Calculated properties

Within r²SCAN, Ba7Sn(BO3)6 [R-3] is found to have a K0 of 68 GPa. Zn2(O2)F4 [C2/m] was studied in HSE, where its calculated VBM–CBM gap equals 4.61 eV. Sc2Au3In [P-3m1] was studied in r²SCAN, where its per-atom electron population of the occupied In(5p) states equals 2.7 and its In 5p-band center vs. EF (occupied states) equals -3.33 eV. Cr2AlC [R-3m] was studied in r²SCAN, where its absorption cross section per particle volume (C_abs/V) for a small sphere immersed in water, 400 to 700 nm equals 14 μm²/μm³ and its absorption cross section per particle volume (C_abs/V) for a small sphere immersed in water, 700 to 1350 nm equals 4.1 μm²/μm³. Ni6SbAs [P4/mmm] was studied in r²SCAN (remark: metallic, and in good metals electrons carry most of the heat), where its B/G ratio equals 2.73, its vl equals 5.24 km s⁻¹, its transverse speed of sound equals 2.60 km s⁻¹, its Debye velocity equals 2.92 km s⁻¹, its θD equals 380 K and its minimum lattice thermal conductivity κ_min equals 1.1 W/(m K). Cs2NaPu3O12 [R-3m] was studied in r²SCAN, where its ΔEf equals -2.38 eV/atom. MnPd4Ag3 [I4/mmm] was studied in r²SCAN, where its abs(CQ) for Pd equals 45.2 MHz and its highest-frequency Pd NQR line equals 12.4 MHz. LaRhPd4 [Cmmm] was studied in r²SCAN, where its per-atom electron population of the occupied La(5d) states equals 1.9, its La 5d-band center vs. EF (occupied states) equals -2.64 eV, its per-atom electron population of the occupied La(4f) states equals 0.2, its La 4f-band center vs. EF (occupied states) equals -2.02 eV, its per-atom electron population of the occupied Rh(4d) states equals 8.3 and its Rh 4d-band center vs. EF (occupied states) equals -2.02 eV.